formula & symmetry & case & functional & remark & result \\
\hline
AgAu$_{4}$Mg(110) & C2/m & terminated by a half layer of Ag over Au & r2SCAN & - & surface energy 1.07 J/m² \\
L10 CuNi(100) & P4/mmm & terminated by Ni over Cu & r2SCAN & - & work function 4.11 eV \\
CoFe$_{5}$Ge$_{6}$(100) & P2/m & terminated by a half layer of FeCo over FeGe$_{3}$ & r2SCAN & - & outer atoms move out from slab middle (Fe) -0.20 Å; outer atoms move out from slab middle (Co) -0.34 Å \\
TiAl3-type Ga$_{3}$Hf & - & Ga–Hf antisite pair, charge: 0 & r2SCAN & - & energy to exchange two nearby atoms 2.73 eV \\
orthorhombic Pt$_{3}$Si & - & neutral Pt vacancy (VPt), 8d (0.18, 0.05, 0.69), Pt-rich chemical potentials & r2SCAN & - & formation energy 0.84 eV \\
Fe2TiSi & Fm-3m & (110) surface, ending in Fe2TiSi over Fe2TiSi & r2SCAN & - & surface energy 3.03 J/m² \\
C$_{14}$H$_{10}$N$_{6}$S$_{4}$Zn & P2$_{1}$2$_{1}$2 & H vacancy (VH), crystallographic site 4c, frac. coords. [0.22, 0.22, 0.93] & r2SCAN+rVV10 with HSE06 band edges & - & transition level above valence band (+1/0) 0.71 eV; transition level below conduction band (+1/0) 1.93 eV; transition level above valence band (0/-1) 1.14 eV; transition level below conduction band (0/-1) 1.50 eV \\
Cd$_{4}$S$_{3}$Se & Pmn2$_{1}$ & Fe incorporated on the Cd sublattice (FeCd), on the 4b lattice site at 0.24, 0.66, 0.98 & r2SCAN+rVV10 with HSE06 band edges & - & zero phonon line (hole capture at charge 0) 1.08 eV; relaxation energy (hole capture at charge 0) 0.24 eV; mean phonon energy (hole capture at charge 0) 32 meV; lower bound on the Huang Rhys factor (hole capture at charge 0) 7.6; classical barrier to nonradiative capture (hole capture at charge 0) 0.73 eV; emission peak if radiative (hole capture at charge 0) 0.84 eV \\
C15 LaRh$_{2}$(100) & Fd-3m & terminated by La over 2 Rh and, on the other side, terminated by 2 Rh over La & r2SCAN & - & mean surface energy 1.74 J/m²; mean tensile surface stress averaged over directions 2.2 N/m \\
monoclinic O$_{2}$Zr & P2$_{1}$/c & complex of N incorporated on the O sublattice and Sc incorporated on the Zr sublattice (NO–ScZr) & PBE0 & N_O–Sc_Zr(+4) may not be converged; the host may rearrange around N_O–Sc_Zr(+3) & transition level above valence band (+4/+3) 1.57 eV \\
LiSr2Al(CN2)4 & C2/c & (110) surface, ending in N over LiSrC, from the bulk band edges & HSE06 & - & ionization energy 5.63 eV \\
BiCaFO$_{2}$(10-1) & P2$_{1}$/m & terminated by O over CaBi & r2SCAN & - & tensile surface stress averaged over directions 0.1 N/m \\
OSZr & P2$_{1}$3 & Zr self-interstitial (Zr$_{\mathrm{i}}$) & r2SCAN with HSE06 band edges & - & transition level above valence band (+1/0) 2.89 eV; transition level below conduction band (+1/0) 0.65 eV \\
Mg0.9Zn0.1SiAs2 & I-42d & random alloy & r2SCAN & - & volume 23.2 Å³ per atom \\
Sc$_{4}$SeTe$_{4}$ & C2/m & - & r2SCAN+rVV10 & - & volume 26.0 Å³ per atom \\
Bi3InO6 & R-3 & Cl on O's site, site 18f at 0.06 0.2 0.39 & HSE06 & - & transition level above valence band (+1/-1) 2.56 eV; transition level below conduction band (+1/-1) 0.82 eV \\